First-principles data

beta-Ga2O3 (C2/m), S on O's site next to a vacancy of Ga, charge -3, on the Ga site with 4 O at 1.84 to 1.87 Å, the Ga site with 4 O at 1.84 to 1.87 Å, the Ga site with 4 O at 1.84 to 1.87 Å and the O site with 3 Ga at 1.84 to 1.94 Å, atom: S with 2 Ga at 2.23 Å and 1 O at 2.88 Å, part of the defect by PBEsol ΔSCF on r2SCAN geometries (remark: such values missed their lab check, which had only other elements) → S 2p core-level binding energy shift relative to substitutional S on the O site in charge state 0 -1.90 eV
germanium, complex of a sulfur substitutional and an arsenic substitutional, at the measured lattice, charge +1, atom: S with 3 Ge at 2.37 to 2.38 Å, part of the defect by HSE06 ΔSCF on r2SCAN geometries (remark: such values missed their lab check, which had only other elements; one k-point can split like atoms by about 0.3 eV) → S 2p core-level binding energy shift relative to substitutional S on the Ge site in charge state 0 0.19 eV
amorphous Al$_2$O$_3$/monolayer MoS$_2$ stack, S atom (bonded to 3 Mo at 2.36 to 2.37 Å; 3.2 Å from the defect's centre; 1.4 Å into the monolayer MoS2 from the other interface) at an S vacancy (charge -2; spin moment 2 μB; 1.6 Å into the monolayer MoS2 from the interface) in a stack by r2SCAN ΔSCF on HSE06+D3(BJ) geometries (remark: atoms' shifts narrowly missed their lab check; one small model of the interface; the mean of any spin-split line) → ΔBE S 2p vs. the mean reference line in pristine monolayer MoS$_2$ -0.99 eV
indium monophosphide, complex of a hydrogen interstitial defect and a sulfur atom occupying a phosphorus lattice site, charge 0, atom: S with 4 In at 2.58 to 3.20 Å, part of the defect by HSE06 ΔSCF on r2SCAN geometries (remark: such values missed their lab check, which had only other elements; one k-point can split like atoms by about 0.3 eV) → S 2p core-level binding energy shift relative to substitutional S on the P site in charge state +1 -0.60 eV
baddeleyite-type hafnium dioxide, complex of a sulfur atom occupying an oxygen lattice site and a barium atom occupying a hafnium lattice site, charge +2, on the O site with 3 Hf at 2.04 to 2.14 Å, atom: S with 2 O at 1.65 to 1.66 Å, 4 Hf at 2.47 to 3.31 Å and 1 Ba at 3.14 Å, part of the defect by HSE06 ΔSCF on r2SCAN geometries (remark: such values missed their lab check, which had only other elements) → S 2p core-level binding energy shift relative to substitutional S on the O site in charge state 0 5.17 eV
zinc-blende ZnS, hydrogen interstitial defect, charge -1, atom: S with 4 Zn at 2.31 to 2.67 Å, 4.5 Å from the defect by r2SCAN ΔSCF (remark: such values missed their lab check, which had only other elements) → binding-energy shift of the S 2p photoemission peak from its position in the defect-free material -0.68 eV, initial-state contribution to the S 2p core-level shift relative to the perfect crystal -0.63 eV, ΔE$_B$(S 2p) due to final-state effects (vs. the pristine host) -0.05 eV
4H-carborundum (P6$_3$mc), complex of a sulfur atom occupying a carbon lattice site and a boron atom occupying a silicon lattice site, 4H polytype, charge +1, on the Si site with 4 C at 1.88 to 1.89 Å and the C site with 4 Si at 1.88 to 1.90 Å, atom: S with 1 B at 2.07 Å and 3 Si at 2.18 to 2.19 Å, part of the defect by HSE06 ΔSCF on r2SCAN geometries (remark: such values missed their lab check, which had only other elements) → S 2p core-level binding energy shift relative to substitutional S on the C site in charge state +2 -0.76 eV
2H-MoS2 (P63/mmc), Ti on Mo's site next to interstitial H, 2H polytype, at the measured lattice, charge -1, atom: S with 1 Ti at 2.39 Å and 2 Mo at 2.41 Å, 2.4 Å from the defect by r2SCAN ΔSCF (remark: such values missed their lab check, which had only other elements) → binding-energy shift of the S 2p photoemission peak from its position in the defect-free material -0.94 eV, initial-state contribution to the S 2p core-level shift relative to the perfect crystal -0.96 eV, ΔE$_B$(S 2p) due to final-state effects (vs. the pristine host) 0.02 eV